Computed values

| compound | symmetry | system | functional | remark | result |
|---|---|---|---|---|---|
| Ruddlesden-Popper Ba5Ti4O13 | - | stress-free, space group Fmm2, the ideal Ruddlesden-Popper cell's axes a ≤ b | PBEsol on r2SCAN+rVV10 geometries | not checked against measurements | mean O Born charge Z* parallel to a -2.95 e; site-averaged b-axis Born effective charge of oxygen -2.95 e; avg. O Born effective charge (BEC, cc component) -2.96 e |
| clean Cu(100) surface | - | Co atom (in C6H5CoO; bonded to 6 C, and to 4 Cu of the surface) of the adsorbed product of the step CoCp(CO)2 → Co(C5H5)(CO)* + CO*, adsorbed at a surface density of 0.99 × 10¹⁴ per cm² | RPBE ΔSCF on r2SCAN+rVV10 geometries | its lab check passed, but had no case like this; its calibration, in a metal, may not carry over; the product may have lower forms; less sure for a transition metal in a compound | Co 2p3/2 core-level binding energy relative to E_F (calibrated against one experimental peak) 778.72 eV |
| amorphous HfO2 with 6.7 F per nm² | - | surface Hf atom (bonded to 4 O and 2 F, and to O of the adsorbate; 3.3 Å below the adsorbate-free surface's top heavy atom) beside intact adsorbed H2O2, coverage 0.84 per nm² | PBEsol ΔSCF on r2SCAN+rVV10 geometries | its lab check passed, but had no case like this; one small patch, and a learned potential made the glass; the surface is metastable, as it has a lower form; its calibration, in a metal, may not carry over; a bond of the surface opens; less sure for a transition metal in a compound | Hf 4f7/2 core-level binding energy (CLBE, from the surface's pre-adsorption vacuum level, aligned to one measured peak) 22.32 eV |
| amorphous Ga2O3 | - | Ga atom (bonded to 5 O at 1.83 to 2.17 Å), defect-free, quenched sample 8 | DFT (r2SCAN) | such values missed their lab check; a learned potential made the glass; the sign means little, as η is near 1 | C_Q(⁷¹Ga) -19.4 MHz; η_Q 0.93 |
| gas-phase reaction CH3CH2NCH2 → C2H5 + CH2N | - | - | RPBE//PBE0-D3(BJ) | - | molar reaction enthalpy at 298 K 264.7 kJ/mol |
| Si(001)-(2×1) surface terminated with hydrogen except at the reaction site | - | band of the antisymmetric Ge-H stretch of GeH3 bonded to Ge (2 modes per cell) at the reacting site after the step Ge2H6(g) → Ge2H5* + H* (at the two atoms of one dimer (bare Si and bare Si)), 2.4 nm² supercell | r2SCAN+rVV10 | not checked against measurements; the product may have lower forms | infrared intensity I_⊥ (per cell, field perpendicular to the surface plane) 72 km/mol |
| Ta₂N | P3̄1m | Os_N defect, lowest-energy inequivalent site, rich limits bounded by the elemental phases or spontaneous vacancy formation, competing compounds not considered | RPBE on r2SCAN geometries | not checked against measurements | Os impurity formation energy in the Ta-rich limit, referenced to bulk Os 4.79 eV; Os impurity formation energy in the N-rich limit, referenced to bulk Os 7.15 eV |
| gas-phase ligand transfer SiH₂(CH₃)N(CH₃)₂ + SiH₄ → SiH₃N(CH₃)₂ + SiH₃CH₃ | - | - | transition-state theory with Eckart tunneling on PW6B95-D3(BJ)//ωB97X-D3(BJ) | not checked against measurements | log10 of the high-pressure-limit rate constant (cm³ molecule⁻¹ s⁻¹) at 100 °C -49.1; log10 of the high-pressure-limit rate constant (cm³ molecule⁻¹ s⁻¹) at 200 °C -41.7; log10 of the high-pressure-limit rate constant (cm³ molecule⁻¹ s⁻¹) at 300 °C -36.9; log10 of the high-pressure-limit rate constant (cm³ molecule⁻¹ s⁻¹) at 400 °C -33.5 |
| amorphous InGaZnO4 with 6.9 OH per nm² | - | band of the O-H stretch of weakly hydrogen-bonded OH bonded to two Zn (the lower in wavenumber of 2 such; one mode per cell) at the reacting site before the step O-MoO2Cl* + H2O → O-MoO2(OH)* + HCl (earlier: MoO2Cl2 binds at O-H and loses Cl as HCl), 1.2 nm² cell | rev-vdW-DF2 | such values missed their lab check in r2SCAN+rVV10; one small patch, and a learned potential made the glass | wave number (harmonic) 3297 cm⁻¹ |
| α-CaF₂ | - | Cuᵢ defect, in the lowest-energy configuration along its migration path | hybrid DFT (HSE06) | a rival form or path lies close; not checked against measurements | relaxation volume at charge +2, Fermi level at the top of the valence band 21.2 Å3; relaxation volume in charge state +2 with the Fermi level at the conduction band minimum 45.6 Å3 |
| sulfur on the oxygen site near the a-HfO₂/1L-WS₂ interface | - | layer: amorphous HfO₂, distance from interface 1: 6.0 Å, bonded atoms: 3 Hf | HSE06+D3(BJ) | one site in one model; a metastable level; this method missed its lab check; includes rebonding | mass-weighted atomic displacement on charge capture or emission, ΔQ (+2/+1) 16.2 amu^½ Å |
| the reaction CH3CH2I* → CH3CHI* + H* on Rh(111) precovered with 1.9 (MeCp) per nm² | - | 1.57 nm² cell | rev-vdW-DF2 | this method missed its lab check on clean surfaces' barriers; an adsorbed state may be short-lived; only an estimate, as no saddle converged; further bonds break past the saddle; the top lies below the separated reactants or products | reverse activation barrier from the separately adsorbed products -0.18 eV |
| adatom of molybdenum on the C11b MoSi₂(112) surface with silicon as the topmost layer | - | outermost atoms shifted to the lowest-energy configuration found without enlarging the as-cut cell | DFT (PBEsol) | the same calculation in r2SCAN missed its lab check on pure metals' adatoms; a lower path may exist; may depend on the cell's size; uses lower magnetic states in which it wasn't relaxed; this form of the face wouldn't be stable in equilibrium | E_m∥, migration barrier in the [111̄] direction 1.60 eV; energy barrier to migration at right angles to [111̄] 1.61 eV; saddle-point energy for migration across [111̄] relative to the path's lowest metastable state 0.84 eV |
| amorphous In-Zn oxide (In:Zn = 1:1) | - | O atom (neighbours Zn at 2.02 Å (which has 5 O), Zn at 2.05 Å (5 O), In at 2.23 Å (5 O), In at 2.31 Å (6 O); 2.51 Å from the defect) at an O vacancy with one H 2.0 Å away (charge -1; as H on metal; the missing O was bonded to 3 In and 1 Zn; the metals nearest to the vacant site are Zn at 1.5 Å, In at 2.0 Å, In at 2.3 Å, In at 2.8 Å and In at 3.0 Å) | DFT (r2SCAN) | not checked against measurements; a learned potential made the glass; it may ionize in a larger cell; metals trap two of the electrons, and in HSE06 such forms are almost never as stable as charge +1; without the cell's charged background, about 0.2 eV higher per unit of positive charge; with the core hole its sign may differ | initial-state O 1s binding energy relative to the average for oxygen in the defect-free film -0.83 eV; O 1s binding energy shift in the initial-state approximation, relative to the same atom without the defect -0.50 eV |
| monoclinic ZrO₂ | P2₁/c | Cr_Zr defect, charge +1, spin 1/2, about C1 symmetry, nucleus: Cr with 6 O at 1.62 to 2.28 Å, part of the defect and with the most spin | DD-PBE0 on HSE06 geometries | transition-metal guests' couplings missed their lab check; the orbital term is left out, and may be large | ⁵³Cr isotropic HFCC a_iso 27.0 MHz; b(⁵³Cr) (hyperfine convention A∥ = a_iso + 2b) 27.3 MHz |
| hydroxyl-covered α-Al₂O₃(0001) bearing 5.1 bridging and 5.1 terminal OH per nm² | - | surface O atom (bonded to 3 Al; accepting an H bond from O; 2.4 Å below the adsorbate-free surface's top heavy atom) beside reacted SiMe3Cl (split into C3H9Si (on O) and Cl (on Al)), adsorbed at a surface density of 0.73 × 10¹⁴ per cm² | r2SCAN+rVV10 | other products may be lower | minimum O–Al bond length 1.77 Å; length of the longest oxygen–aluminum bond 1.90 Å; r(H···A) as hydrogen-bond acceptor from O–H 1.57 Å |
| TiN(111) with a full NH adlayer extending the nitrogen sublattice | - | O atom (in C9H21O3Ti; bonded to C and Ti; accepting an H bond from N; one of 3 alike) of the adsorbed product of the step N-H* + Ti(OiPr)4 → N-Ti(OiPr)3* + iPrOH, adsorbed at a surface density of 1.08 × 10¹⁴ per cm² | r2SCAN on r2SCAN+rVV10 geometries | an idealized termination; the product may have lower forms | Bader charge on O in the ground state -1.18 e |
| a-SiO₂ with a low mass density | - | reaction Si-O + H2 → Si-H + H-O of one molecule with one Si-O bond, for cleavage of one 1.63 Å bond selected for a low transition-state energy, where the attacked Si has 4 O neighbors and the departing O has 2 Si neighbors, with an Si–O–Si angle of 125° | r2SCAN on r2SCAN+rVV10 geometries | the same calculation in r2SCAN+rVV10 missed its lab check on reaction energies; the glass is a bond-switching model | overall reaction energy from the free gas molecule and guest-free glass to the product (negative if downhill) 0.97 eV |
| TEGa on the clean Al(111) surface | - | not dissociated, surface concentration 0.91E14 cm-2 | r2SCAN+rVV10 | this method missed its lab check; at best metastable, as a reacted form is lower in r2SCAN+rVV10 | E_ads (negative for stable adsorption) -0.74 eV |
| V_Ga close to the coherent In₀.₅Ga₀.₅As/InP(001) heterointerface, In₀.₅Ga₀.₅As strained to InP | - | 8.1 Å from interface 1 on the In₀.₅Ga₀.₅As side, site with 4 As neighbors | hybrid DFT (HSE06) | one site in one model; one charge is only metastable; the defect moves or rebonds away from this site; not converged with the cell's size; this method missed its lab check; includes rebonding | mass-weighted atomic displacement on charge capture or emission, ΔQ (+1/-3) 23.3 amu^½ Å |
| the reaction Al(N(CH3)2)(MeCp)* → Al(N(CH3)2)* + (MeCp)* on Al-terminated D023-ZrAl3(110) | - | - | optB88-vdW//rev-vdW-DF2 | the same calculation in rev-vdW-DF2 missed its lab check | E_TS − E_IS, with the adsorbed reactant as initial state 0.61 eV |
| Nb_1 on clean NiAl(110) | - | - | r2SCAN+rVV10 | this method missed its lab check on barriers | surface migration energy by the hopping mechanism, easiest direction 0.536 eV; activation energy for adatom hopping in the second easiest direction 0.798 eV |
| reaction Ir(EtCp)(chd)* + O* → Ir(chd)* + cyclo[C(CH2CH3)(O)CHCHCHCH]* on Ir(211) | - | chd: 1,3-cyclohexadiene | r2SCAN+rVV10//rev-vdW-DF2 | the same calculation in rev-vdW-DF2 missed its lab check; an adsorbate's ring lies on the surface, and has nearly left its metal; a much lower path may exist; only an estimate, as no saddle converged | activation barrier from reactants adsorbed at infinite separation 3.91 eV |
| amorphous InGaZnO_x (In/Ga/Zn molar ratio 2/3/1) | - | O atom (bonded to 1 In, 1 Ga and 1 Zn at 1.84 to 2.09 Å), melt-quench model no. 8, without defects | DFT (r2SCAN) | such values missed their lab check; a learned potential made the glass | nuclear quadrupole coupling constant C_Q of ¹⁷O 4.87 MHz; η_Q 0.18 |
| clean Ru(0001) surface | - | band of the up-and-down vibration of H bonded to three Ru (one mode per cell) at the reacting site before the step C5H5* + H* → CpH (earlier: CpH dissociates at a bond to H), 1.0 nm² supercell | DFT (PBEsol) | not checked against measurements | infrared intensity I_⊥ (per cell, field perpendicular to the surface plane) 0.0 km/mol |
| reaction MoCp2Cl2* → MoCp2Cl* + Cl* on Mo(110) | - | - | harmonic transition-state theory on r2SCAN+rVV10//rev-vdW-DF2 | the same calculation in rev-vdW-DF2 missed its lab check on barriers; it probably has a faster way to split; further bonds break past the saddle | log10 of the rate constant of the forward reaction in s⁻¹ at 200 °C 9.6; log10 of the rate constant of the forward reaction in s⁻¹ at 300 °C 10.1; log10 of the rate constant of the forward reaction in s⁻¹ at 400 °C 10.5; log10 of the reactive sticking probability at 300 °C 0.0 |
| Cu2O | Pn-3m | Zn on Cu's site next to a vacancy of O, in its lowest form at each charge | DFT (r2SCAN) | one charge would lose its carrier to a band; not checked against measurements | acceptor ionization energy (1−/0) 1.00 eV; rate of change with pressure of E_T − E_V for the (0/-1) level 9 meV/GPa; ∂(E_CBM − ε(0/-1))/∂P 9 meV/GPa |
| bare tetragonal SrTiO3(001), SrO-ended | - | ordered monolayer of the carboxylic acid C11H5F17O2 (R-COOH → RCOO* + H*, R = 1H,1H,2H,2H-perfluorodecyl, H* on a surface anion) | rev-vdW-DF2 | not checked against measurements; a small difference, which magnifies errors | ΔE_rxn per additional molecule for a coverage change from 1.65 to 2.20 nm⁻² (exothermic if negative) -2.4 eV; ΔE_rxn per additional molecule for a coverage change from 2.20 to 3.30 nm⁻² (exothermic if negative) -2.4 eV |
| otherwise adsorbate-free InP(110) surface | - | reaction H* + H* → H2(g) (recombinative desorption) at two top atoms that face each other across a trough (In-H and P-H), surface cell area 1.47 nm² | transition-state theory on RPBE//r2SCAN+rVV10 | r2SCAN+rVV10 missed its lab check on barriers | log10 k (k in s⁻¹) at 400 °C 8.4; log10 k (k in s⁻¹) at 550 °C 9.2; log10 k (k in s⁻¹) at 700 °C 9.8 |
| intermediate in the gas-phase exchange of ligands between TiF₄ and SnCl₄ to give TiClF₃ and SnCl₃F | - | total spin 0, having both the existing and the new bonds | ωB97X-D3(BJ) | - | r_Sn–F (bond formed during the reaction) 2.01 Å; Mayer bond order of the Sn–F bond formed in the reaction 0.48 |
| luzonite-type Ga₃AlAs₄ | - | Ru_Al defect, ordered alloy | DFT (r2SCAN) | - | d_min(Ru–As), q = +1 2.38 Å; Ru dopant offset from the lattice site at q = +1 0.01 Å; d_min(Ru–As), q = 0 2.39 Å; Ru dopant offset from the lattice site at q = 0 0.11 Å; d_min(Ru–As), q = -2 2.41 Å; Ru dopant offset from the lattice site at q = -2 0.01 Å |
| hexagonal La₂O₃ | - | Sc_La defect, charge -1, spin 1/2, about Cs symmetry, nucleus: La with 7 O at 2.33 to 2.77 Å, 6.73 Å from the atom with the most spin, mean of 2 alike | PBEsol on HSE06 geometries | hardly checked against measurements for such a metal; the cell is far too small for this state; the orbital term is left out, and may be large; the isotropic part lacks core polarization | ¹³⁹La isotropic hyperfine coupling constant 13.8 MHz; anisotropic ¹³⁹La hyperfine coupling constant b (A∥ = a + 2b) -0.26 MHz |